the Br + Pd system (two neutral atoms in free space) (most stable electronic state found, plus sign indicates excess positive charge on the Pd side) was studied in scalar-relativistic r²SCAN, where its electric dipole moment μ(r = 0.7 Å) equals 0.18 D, its electric dipole moment μ(r = 0.8 Å) equals -1.27 D, its electric dipole moment μ(r = 0.9 Å) equals -0.76 D, its electric dipole moment μ(r = 1 Å) equals 0.05 D, its electric dipole moment μ(r = 1.1 Å) equals 0.83 D and its electric dipole moment μ(r = 1.2 Å) equals 0.61 D.

Within r²SCAN ΔSCF, an O atom (neighbours In at 2.17 Å (which has 5 O), In at 2.18 Å (4 O), In at 2.25 Å (6 O), In at 2.51 Å (6 O); 2.57 Å from the defect) at an O vacancy holding one H (charge +1; as H on metal; the missing O was bonded to 3 In; nearest metals In at 2.0 Å, In at 2.1 Å, In at 2.5 Å, Ga at 3.2 Å and In at 3.5 Å) in amorphous indium-gallium oxide (1:1 In:Ga) (remark: not checked against measurements; a learned potential made the glass; without the cell's charged background, about 0.2 eV higher per unit of positive charge) is found to have an O 1s core-level binding energy shift relative to the O average in the defect-free film of 0.06 eV.

Within transition-state theory on r²SCAN+rVV10, a single Ru adatom on a pseudomorphic Al monolayer on Ru(0001) (remark: not checked against measurements; the added element's arrangement is assumed) is found to have a per-path rate constant for hopping in the lowest-barrier direction at 25 °C of 1.5e+06 s⁻¹, a per-path rate constant for hopping in the lowest-barrier direction at 100 °C of 2.8e+07 s⁻¹, a per-path rate constant for hopping in the lowest-barrier direction at 250 °C of 7.8e+08 s⁻¹ and a per-path rate constant for hopping in the lowest-barrier direction at 400 °C of 4.9e+09 s⁻¹.

Within ωB97M-V/C-PCM//B3LYP-D4, Si–N bond cleavage by aqueous HF2⁻ in the silicon nitride cluster model Si(NHSiH3)2F-NHSiH3 (3 added explicit waters, c(etchant) = 1 mol/L, along the associative path) (remark: this method missed its lab check; ωB97M-V's Si-N barriers are far below those from measured etch rates) is found to have a free energy of activation ΔG_act (25 °C, max. rise from reactants or any prior minimum) of 44.3 kJ mol⁻¹ and a log10 of the pseudo-first-order Eyring rate constant per bond in s⁻¹ at 25 °C and 1 mol/L etchant of 5.0.

Within r²SCAN, the Σ9 (221)[1-10] symmetric tilt CSL boundary in a bicrystal of CsCl-type RuAl with oxygen in interstitial boundary sites (GB solute coverage = 3.75 atoms nm⁻²) is found to have a closest O-Al approach of 1.87 Å, a closest O-Ru approach of 2.09 Å, a net atomic charge of the O solute from Bader analysis of -1.42 e and a GB expansion along the plane normal, referenced to the clean GB of 0.19 Å.

gaseous MoO2Cl2(OMe2) (name: dichloro(dimethyl ether)dioxomolybdenum) was studied in ωB97X-D3(BJ), where its θ_min(O–Mo–O) equals 82 ° and its θ_max(O–Mo–O) equals 174 °.

Within PBEsol (partly with r²SCAN force constants) + T-matrix and Boltzmann transport, C in an interstitial position in aluminum nitride (+2 charge state, excluding phonon scattering by free carriers, isotropic average) (remark: the same calculation in r2SCAN missed its lab check on dopants that give free carriers; the defect's scattering is probably a little low; from a small supercell, whose images affect the defect strongly) is found to have a threshold defect concentration (10% decrease in lattice thermal conductivity κ_lat, 300 K) of 3.1e+18 per cm³ and a threshold defect concentration (50% decrease in lattice thermal conductivity κ_lat, 300 K) of 4.6e+19 per cm³.

Within r²SCAN, interstitial N in InGaZnO4 in P2/m (Ga and Zn ordered in rows, charge +2, C1 symmetry, local vibrational mode: the 3rd highest of 3 found about its light atoms, mostly of atoms other than the defect's N) (remark: its lab check passed, but had no case like this; further local modes may be missing) is found to have a harmonic vibrational wavenumber of 758 cm-1 and a harmonic LVM frequency (defect nitrogen as ¹⁵N instead of ¹⁴N) of 757 cm-1.